{"formula": "BaMg3Ga2", "sg": "C2/m", "xc": "r2SCAN meta-GGA", "plasma frequency [eV]": 3.35, "root-mean-square Fermi velocity [×10⁵ m/s]": 5.04, "ρλ [×10⁻¹⁶ Ω m²]": 24.0, "ωp,min [eV]": 2.36, "Drude plasma energy (maximum over directions) [eV]": 4.04, "resistivity–mean free path product along the best axis [×10⁻¹⁶ Ω m²]": 17.4}
{"formula": "MnPd5Cu6", "sg": "Immm", "xc": "r2SCAN meta-GGA", "plasma frequency [eV]": 5.10, "root-mean-square Fermi velocity [×10⁵ m/s]": 6.84, "ρλ [×10⁻¹⁶ Ω m²]": 13.6, "ωp,min [eV]": 4.96, "Drude plasma energy (maximum over directions) [eV]": 5.20, "resistivity–mean free path product along the best axis [×10⁻¹⁶ Ω m²]": 13.0}